Computed values

* tetragonal Co1 Pt1 Ru1 Si6 [I4mm]: PBEsol energy of formation -0.49 eV/atom